formula; system; functional; remark; result
solid Co2Sn2(Me)6(C2)(CO)6 (C2 has SMILES [C-]#[C-]); P-1 phase, molecular solid, 2 formula units in each primitive cell; r2SCAN-D4//rev-vdW-DF2; the same calculation in rev-vdW-DF2 missed its lab check on differences between like compounds; "sublimation energy at 0 K without ZPE 117.3 kJ mol⁻¹; molar enthalpy of sublimation at T = 298 K, taken as the electronic sublimation energy minus 2RT 112.4 kJ mol⁻¹; D4 dispersion contribution to the static sublimation energy 76.3 kJ mol⁻¹"
sublimation 1/3 In3(C2H6Sb)3(Me)6(s) → InC4H12Sb(g) (C2H6Sb has SMILES [CH3][Sb-][CH3]); P21/c phase, molecular solid, 4 formula units in each primitive cell; r2SCAN+rVV10//rev-vdW-DF2; the same calculation in rev-vdW-DF2 missed its lab check on differences between like compounds; "sublimation energy at 0 K without ZPE 144.7 kJ mol⁻¹; molar sublimation enthalpy Δ_subH_m(298 K) 137.6 kJ mol⁻¹"
solid Ir(nbd)(C5H5); C2/c molecular crystal, 8 f.u. per primitive unit cell, hypothetical packing using the Co analogue as template, disorder reduced to one ordered configuration; PBE0-D4//rev-vdW-DF2; the same calculation in rev-vdW-DF2 missed its lab check on differences between like compounds; "sublimation energy at 0 K without ZPE 91.1 kJ mol⁻¹; molar enthalpy of sublimation at T = 298 K, taken as the electronic sublimation energy minus 2RT 86.1 kJ mol⁻¹; D4 dispersion contribution to the static sublimation energy 100.5 kJ mol⁻¹"
solid Cu(C7H10)(tfac) (C7H10 has SMILES C=C(C)C#CCC); P-1 phase, molecular solid, 2 formula units in each primitive cell; PBE0-D4//rev-vdW-DF2; the same calculation in rev-vdW-DF2 missed its lab check on differences between like compounds; "sublimation energy at 0 K without ZPE 109.3 kJ mol⁻¹; molar sublimation enthalpy Δ_subH_m(298 K) 104.7 kJ mol⁻¹; D4 dispersion contribution to the static sublimation energy 113.7 kJ mol⁻¹"
solid Ca(tmeda)(C2H12B2N)2 (C2H12B2N has SMILES [BH3-][N+]([BH3-])(C)C); molecular crystal, space group P21/c, 4 formula units per primitive cell; r2SCAN-D4//rev-vdW-DF2; the same calculation in rev-vdW-DF2 missed its lab check on differences between like compounds; "sublimation energy at 0 K without ZPE 110.4 kJ mol⁻¹; molar enthalpy of sublimation at T = 298 K, taken as the electronic sublimation energy minus 2RT 105.4 kJ mol⁻¹; D4 dispersion contribution to the static sublimation energy 68.7 kJ mol⁻¹"
solid W(C5H4tBu)2O; C2/c molecular solid, 2 f.u. in each primitive cell, hypothetical packing borrowed from the analogous molybdenum compound; rev-vdW-DF2; "this method missed its lab check on differences between like compounds; this functional's sublimation energies depend on the pseudopotentials"; "sublimation energy at 0 K without ZPE 128.9 kJ mol⁻¹; molar enthalpy of sublimation at T = 298 K, taken as the electronic sublimation energy minus 2RT 123.9 kJ mol⁻¹; intermolecular cohesive energy (molecules fixed in their crystal conformation) 135.1 kJ mol⁻¹; negative of the monomer deformation energy in the crystal (−E_def) -6.2 kJ mol⁻¹"
solid C8H24O12Si8 (SMILES C[Si]12O[Si]3(C)O[Si]4(C)O[Si](C)(O1)O[Si]1(C)O[Si](C)(O2)O[Si](C)(O3)O[Si](C)(O4)O1); molecular crystal, space group R-3, 1 formula unit per primitive cell; PBE0-D4//rev-vdW-DF2; the same calculation in rev-vdW-DF2 missed its lab check on differences between like compounds; "sublimation energy at 0 K without ZPE 157.3 kJ mol⁻¹; molar sublimation enthalpy Δ_subH_m(298 K) 154.6 kJ mol⁻¹; D4 dispersion contribution to the static sublimation energy 176.2 kJ mol⁻¹"
solid Al(C7H13N)Cl2H (SMILES of C7H13N: C1CN2CCC1CC2); molecular crystal, space group P21/c, hypothetical packing copied from the Ga analogue; r2SCAN-D4//rev-vdW-DF2; the same calculation in rev-vdW-DF2 missed its lab check on differences between like compounds; "sublimation energy at 0 K without ZPE 99.3 kJ mol⁻¹; molar sublimation enthalpy Δ_subH_m(298 K) 94.7 kJ mol⁻¹; D4 dispersion contribution to the static sublimation energy 49.3 kJ mol⁻¹"
sublimation Al2(C4H7O2)2(Et)4(s) → Al2(C4H7O2)2(Et)4(g) (C4H7O2 has SMILES CC(=O)C(C)[O-]); molecular solid with P-1 symmetry, 2-formula-unit primitive cell, idealized ordered version of a disordered crystal; PBE0-D4//rev-vdW-DF2; the same calculation in rev-vdW-DF2 missed its lab check on differences between like compounds; "sublimation energy at 0 K without ZPE 132.5 kJ mol⁻¹; molar enthalpy of sublimation at T = 298 K, taken as the electronic sublimation energy minus 2RT 127.6 kJ mol⁻¹; D4 dispersion contribution to the static sublimation energy 119.2 kJ mol⁻¹"
solid Zn(C11H22N2PS2)2 (C11H22N2PS2 has SMILES CC(C)P([S-])(=NC(=S)N1CCCC1)C(C)C); molecular crystal, space group P21/c, 4 formula units per primitive cell, an ordered model of a disordered crystal; r2SCAN+rVV10//rev-vdW-DF2; the same calculation in rev-vdW-DF2 missed its lab check on differences between like compounds; "sublimation energy at 0 K without ZPE 211.1 kJ mol⁻¹; molar enthalpy of sublimation at T = 298 K, taken as the electronic sublimation energy minus 2RT 206.1 kJ mol⁻¹"
sublimation 1/3 Sn3(Me)6S3(s) → SnC2H6S(g); P21/c phase, molecular solid, 8 formula units in each primitive cell; PBE0-D4//rev-vdW-DF2; the same calculation in rev-vdW-DF2 missed its lab check on differences between like compounds; "sublimation energy at 0 K without ZPE 226.7 kJ mol⁻¹; molar enthalpy of sublimation at T = 298 K, taken as the electronic sublimation energy minus 2RT 221.7 kJ mol⁻¹"
solid Ga(C12H22N3)(Me)2 (C12H22N3 has SMILES CN(C)Cc1ccc(CNC(C)(C)C)[n-]1); molecular crystal, space group P21/c, 4 formula units per primitive cell, hypothetical packing copied from the Al analogue; r2SCAN+rVV10//rev-vdW-DF2; the same calculation in rev-vdW-DF2 missed its lab check on differences between like compounds; "sublimation energy at 0 K without ZPE 133.2 kJ mol⁻¹; molar enthalpy of sublimation at T = 298 K, taken as the electronic sublimation energy minus 2RT 128.2 kJ mol⁻¹"